DFT results

According to GFN1-xTB (tight binding), the indium gallium aluminum phosphide InGaAl2P4 (R3m) (under biaxial strain of -1% in the (0001) plane) has a min. optical phonon freq. at Γ (imag. as negative) of 42.14 cm⁻¹.

According to DFT (PBE), the lead zirconium titanium oxide Pb2ZrTiO6 (P4/mmm) has a calculated E_gap of 1.6 eV.

According to Tersoff (force field), GeSi5 (Pmma) (remark: without LO-TO splitting) has a highest optical phonon frequency at Γ of 531 cm⁻¹.

At the DFT (PBE) level, the strontium vanadium phosphide Sr3VP3 (Cmce) shows a maximum local spin moment of 0.770 μB.

At the MACE-MPA-0 (machine-learned potential) level, ZrMoSiN (R3m) shows a min. optical phonon freq. at Γ (imag. as negative) of 106.1 cm⁻¹.

At the DFT (PBE) level, a sheet of Sn2S3Se (remark: doubtful) shows an E_vac − E_CBM of 4.9 eV.

According to DFT (PBEsol), the gallium scandium nitride Ga5ScN6 (R3) (remark: without LO-TO splitting) has a highest optical phonon frequency at Γ of 674 cm⁻¹.

At the DFT (PBEsol) level, Sc2GaN3 (P4/mmm) (on the lattice of Sc2AlN3) shows a bulk modulus B of 240 GPa.

According to rev-vdW-DF2, BiSbS3 (R3m) has a formation enthalpy of -0.4 eV/atom.

According to DFT (PBEsol), the ruthenium palladium nickel germanide RuPd2NiGe2 (P-4m2) (under biaxial strain of -0.5% in the (001) plane) has a N(E) within ~0.2 eV of EF of 0.755 states/eV per atom, an elastic strain energy of 0.464 meV/atom and a mean in-plane stress σ∥ (positive = tensile) of -1.037 GPa.

According to vdW-DF-C09, RbAlPBr (Cc) (+0.5% biaxial strain in the (100) plane) has a volume of 30 Å³/atom.

According to DFT (PBE), natrite (Na2CO3) has an average electronic part of the relative permittivity of 2.360 and a long-wavelength refractive index n∞ averaged over polarisation directions of 1.536. In the lab, it shows a refractive index of 1.535 (powder).

According to hybrid DFT (HSE06), Fe3GeS4O (P-6m2) (under biaxial strain of +2.4% in the (0001) plane) has a maximum local spin moment of 3.608 μB.

According to GFN1-xTB (tight binding), GeSi2N4 (Pm) (+3% shear strain between [010] and [100]) has a conduction-band effective mass of 0.88 m0.

According to DFT (PBE), AgO (P42/mmc) (+1.6% biaxial strain in the (001) plane) (remark: without LO-TO splitting) has a highest optical phonon frequency at Γ of 440 cm⁻¹.

According to r²SCAN+rVV10, In3GaSe3S (P3m1) (remark: doubtful: it includes the strain energy of another functional's geometry) has a formation enthalpy of -0.7 eV/atom.